Computed values

With r2SCAN, we obtain for NaNb₂O₄ (Pbcm, No. 57) a rigidity modulus of 49 GPa and an elastic modulus (E) of 127 GPa.
Calculations on Cu₂ZnSiSeS₃ (Cm, No. 8) with r2SCAN+rVV10 yield a rigidity modulus of 36 GPa and an elastic modulus (E) of 95 GPa.
With r2SCAN, we obtain for Cu2ZrGa (P63/mmc) a rigidity modulus of 65 GPa and an elastic modulus (E) of 169 GPa.
With r2SCAN, we obtain for IrSbTe (P213) a rigidity modulus of 89 GPa and an elastic modulus (E) of 218 GPa.
Calculations on La₄IrSe₃ (R3̄m, No. 166) with r2SCAN+rVV10 yield a rigidity modulus of 33 GPa and an elastic modulus (E) of 87 GPa.
Calculations on Ca₂TiO₄ (Pbam, No. 55) with r2SCAN yield a rigidity modulus of 80 GPa and an elastic modulus (E) of 202 GPa.
With r2SCAN, we obtain for GdSF (gadolinium fluorosulfide) (P4/nmm, No. 129) a rigidity modulus of 58 GPa and an elastic modulus (E) of 148 GPa.
With r2SCAN+rVV10, we obtain for Sc₃Pt₂ (I4/mmm, No. 139) a rigidity modulus of 46 GPa and an elastic modulus (E) of 121 GPa.
Calculations on Ti₄CrBi₂ (I4/mcm, No. 140) with r2SCAN yield a rigidity modulus of 49 GPa and an elastic modulus (E) of 119 GPa.
With r2SCAN, we obtain for Ca3Al2P4 (C2/c) a rigidity modulus of 39 GPa and an elastic modulus (E) of 98 GPa.
With r2SCAN, we obtain for PdAu₄In₂ (Cmmm, No. 65) a rigidity modulus of 25 GPa and an elastic modulus (E) of 70 GPa.
With r2SCAN+U, we obtain for Mg₂V₃O₈ (P6₃mc, No. 186) a rigidity modulus of 69 GPa and an elastic modulus (E) of 181 GPa.
Calculations on PrPS (Pnma, No. 62) with r2SCAN+rVV10 yield a rigidity modulus of 50 GPa and an elastic modulus (E) of 124 GPa.
Calculations on LuCd₄O(BO₃)₃ (Cm, No. 8) with r2SCAN yield a rigidity modulus of 42 GPa and an elastic modulus (E) of 113 GPa.
Calculations on MgNi₂Sb (Fm3̄m, No. 225) with PBEsol yield a rigidity modulus of 47 GPa and an elastic modulus (E) of 125 GPa.
With r2SCAN+rVV10, we obtain for Nb4WSe10 (R3m) a rigidity modulus of 28 GPa and an elastic modulus (E) of 69 GPa.